Computed values

Formula	Symmetry	System	Method	Remark	Result
palladium	-	Pt_Pd, 1 out of 27	PBEsol	-	ΔE_sub -0.09 eV
monoclinic HfZrS₂Se₂	Pm	Hfᵢ⁰, 24-atom supercell, referenced to the pure elements	PBE+D3(BJ)	-	defect formation enthalpy ΔHf -1.50 eV
TaReSi4	C2/m	-	WC	-	D(E) averaged from about 0.2 eV below to about 0.2 eV above EF 0.199 states/eV per atom
orthorhombic Si₂CGe	Pmn2₁	(100) facet, film 6.7 angstroms in thickness	PBE	-	specific surface energy 0.64 J/m2
rhombohedral WSSe	R3m	2D form, number of layers: 4	PET-OMat-S+D3(BJ) (machine-learned potential)	-	cleavage energy Ecl 0.53 J/m2
triclinic SnSiGeO₆	P1	-	HSE06@PBE	-	calculated maximum gap around the Fermi energy 4.807 eV; calculated electronic gap between occupied and empty levels 4.807 eV
K4HfZrF12	C2	-	r2SCAN	doubtful: it includes the strain energy of another functional's geometry	formation energy -3.74 eV/atom
L10 NiZn	-	(110) facet, film 11.3 angstroms in thickness	RPBE	-	work function 4.36 eV